Calculated properties

Q: What does HSE06 on r2SCAN geometries give for a Zn atom (bonded to 4 O at 1.96 to 1.99 Å) in amorphous In-Ga-Zn oxide (In:Ga:Zn = 1:1:4) (defect-free, quenched sample 3) (remark: such values missed their lab check; a learned potential made the glass)?
A: The quadrupole coupling C_Q of ⁶⁷Zn is 14.3 MHz.

Q: What does HSE06 on r2SCAN geometries give for a Zn atom (neighbours O at 1.89, 1.94, 1.95 and 1.99 Å; nearest metal Zn at 2.90 Å; 2.52 Å from the defect) at interstitial H (charge +1; as a hydroxyl; nearest metals In at 2.4 Å, Zn at 2.5 Å, Zn at 2.6 Å, In at 2.6 Å and Ga at 2.7 Å) in glassy InGaZnO₄ (remark: such values missed their lab check; a learned potential made the glass; the sign means little, as η is near 1)?
A: The quadrupole coupling C_Q of ⁶⁷Zn is -17.5 MHz and the field-gradient asymmetry η is 0.89.